Q: What does PBEsol give for a neutral Mg vacancy in MgScRh4 (F-43m) (24-atom cell)?
A: The average nearest-neighbor outward relaxation at the defect site is -0.029 Å and the displacement d_max of the most displaced host atom is 0.213 Å.

Task: estimate the r2SCAN+D3(BJ)-ATM result for a (010) slab of Hg₃Cd₂S₃Se₂ (Imm2) (6.3 Å thick film).
Answer: calculated band-gap energy 1.12 eV

Task: estimate the r2SCAN result for the (110) surface of RbUAuSe3 (Cmcm) (11.9 Å film).
Answer: maximum atom-resolved spin moment 2.146 μ_B

Q: What does WC give for a neutral vacant manganese site in MnCsBr₃ (P6₃/mmc) (cell size N_atoms = 30) (remark: not the ground state)?
A: The calculated widest DOS gap near the Fermi level E_F is 1.027 eV and the calculated energy gap between occupied and unoccupied states is 0.031 eV.

Q: What does PET-OMat-S (machine-learned potential) give for AlTi₄GeN₂ (P-6m2)?
A: The G_VRH is 95.92 GPa, the isotropic Young's modulus in the Voigt–Reuss–Hill (VRH) scheme is 237.8 GPa, the second-order elastic constant C11 is 259.6 GPa, the second-order elastic constant C12 is 77.93 GPa, the second-order elastic constant C13 is 107.9 GPa and the second-order elastic constant C33 is 264.8 GPa.

Q: What does r2SCAN give for a neutral vacant gallium site in Ga₂In₃Ba₃ (P6₃/mmc) (cell size N_atoms = 32)?
A: The average nearest-neighbor outward relaxation at the defect site is -0.142 Å and the displacement d_max of the most displaced host atom is 0.278 Å.

Task: estimate the MS1 result for a phosphorus-on-oxygen substitution (site 2 of 2) in MgCa₂O₃ (Immm) (1 in every 15 substituted) (remark: doubtful: it includes the strain energy of another functional's geometry).
Answer: substitution energy 6.56 eV

Task: estimate the r2SCAN+D3(BJ)+SOC result for a silicon-on-carbon substitution in PtTi₃C₂ (P6₃/mmc) (1 in every 16 substituted) (remark: doubtful: it includes the strain energy of another functional's geometry).
Answer: substitution energy 4.00 eV

Q: What does PBEsol give for AgGa3Al (P63mc)?
A: The atomic volume is 16.8 Å³/atom.

Task: estimate the PBEsol result for a neutral vacant antimony site (site 7 of 7) in AlGa₅InSb₇ (Cm) (28-atom host supercell, chemical potentials taken from the elemental phases).
Answer: formation energy 2.56 eV

Task: estimate the BEEF-vdW result for Mo substituting for Nb in LiSc2NbO6 (R3) (1 in 4).
Answer: calculated widest DOS gap near the Fermi level E_F 2.832 eV and calculated energy gap between occupied and unoccupied states 0.216 eV

Q: What does r2SCAN give for a lithium-on-tin substitution (next to 3 S and 3 Te) in SnGe₂STe₂ (Pm) (1 in every 4 substituted)?
A: The calculated widest DOS gap near the Fermi level E_F is 0.443 eV and the calculated energy gap between occupied and unoccupied states is 0.000 eV.

Q: What does LDA give for the (11-20) surface of SnSi8C (R3m) (3.8 Å film)?
A: The electron affinity χ is 4.55 eV.

Task: estimate the PBEsol result for Hg₈CdZnS₄Se₆ (C222) (remark: doubtful: it relaxed to a cell whose proportions differ from the given one's by over 8%).
Answer: formation enthalpy -0.28 eV atom⁻¹

Q: What does SCAN+rVV10 give for a magnesium-on-lead substitution in scrutinyite (PbO₂) (12.5% Mg doping)?
A: The net spin magnetic moment per cell is 2.031 μ_B and the maximum atom-resolved spin moment is 0.441 μ_B.

Task: estimate the MACE-MPA-0 (machine-learned potential) result for a zinc-on-platinum substitution (next to 6 Pt and 6 Sc) in Pt₂Sc (Fddd) (1 in every 16 substituted).
Answer: substitution energy 1.00 eV